First-principles data

Mg<sub>4</sub>PbSiO<sub>8</sub> (P3m1, trigonal) by rMS-RPBEl → electron effective mass m* 0.48 m_e
Ta<sub>2</sub>WGe<sub>2</sub> (P4/mbm, tetragonal), -1.5% biaxial strain in the (001) plane by PET-OMAD-S (machine-learned potential) → atomic volume 16 A^3/atom
In<sub>2</sub>BAs<sub>3</sub> (I4/mmm, tetragonal) by HSE06 → atomic volume 20 A^3/atom
Cs<sub>2</sub>KHfOF<sub>5</sub> (I4mm, tetragonal) by PBEsol → min. optical phonon freq. at Γ (imag. as negative) -28.47 1/cm